r2SCAN run on tetragonal Ta4NiP (P4/mcc) finished: net magnetic moment μ = 0.00 μ_B/atom
r2SCAN run on cubic Sc6Sn2N (Fm-3m) finished: net magnetic moment μ = 0.49 μ_B/atom
r2SCAN run on ZrCoNi2Be2 (Cmmm) finished: net magnetic moment μ = 0.00 μ_B/atom
r2SCAN run on Co3Si5P (P-3m1) finished: net magnetic moment μ = 0.00 μ_B/atom
r2SCAN run on rhombohedral NH4Lu2Be2F11 (R3) finished: net magnetic moment μ = 0.00 μ_B/atom
r2SCAN run on HfTiFe2Sb2 (P-4m2) (remark: the magnetic order is undecided) finished: net magnetic moment μ = 0.00 μ_B/atom
HSEsol run on monoclinic Ca3CdZrTi3O12 (P2) finished: net magnetic moment μ = 0.00 μ_B/atom
r2SCAN run on Sc6CN2 (P-31m) finished: net magnetic moment μ = 0.00 μ_B/atom
r2SCAN run on trigonal Ta7C6Bi2 (P-3m1) finished: net magnetic moment μ = 0.00 μ_B/atom
r2SCAN run on monoclinic ScTaNi2Al2 (C2/m) (remark: the magnetic order is undecided) finished: net magnetic moment μ = 0.00 μ_B/atom
r2SCAN run on hexagonal Ta3GeC2 (P63/mmc) finished: net magnetic moment μ = 0.00 μ_B/atom
r2SCAN+rVV10 run on rock-salt HfC finished: net magnetic moment μ = 0.00 μ_B/atom
r2SCAN run on ZrSi2N4 (P-3m1) finished: net magnetic moment μ = 0.00 μ_B/atom
r2SCAN run on SiO2 (Pna21) finished: net magnetic moment μ = 0.00 μ_B/atom
r2SCAN run on Ta2Si (P-62m) finished: net magnetic moment μ = 0.00 μ_B/atom
r2SCAN run on orthorhombic Mg2Zn3Si2O8(O2) (C2221) finished: net magnetic moment μ = 0.00 μ_B/atom
r2SCAN run on monoclinic ordered Hf0.25Ti0.75FeSb (Pm) finished: net magnetic moment μ = 0.01 μ_B/atom
r2SCAN run on rubidium-intercalated graphite (RbC8) finished: net magnetic moment μ = 0.00 μ_B/atom
PBEsol run on orthorhombic LiGa2VN4 (Pmn21) finished: net magnetic moment μ = 0.00 μ_B/atom
PBEsol run on hexagonal Y3Zr3NiSb2 (P-62m) finished: net magnetic moment μ = 0.00 μ_B/atom
r2SCAN run on rhombohedral Co3Si6H (R-3m) finished: net magnetic moment μ = 0.00 μ_B/atom
r2SCAN run on β-MgPd3 (Pm-3m) finished: net magnetic moment μ = 0.00 μ_B/atom
PBEsol run on BiInHf2O8 (P2) finished: net magnetic moment μ = 0.00 μ_B/atom
r2SCAN run on YPt2O4 (I41/a) finished: net magnetic moment μ = 0.00 μ_B/atom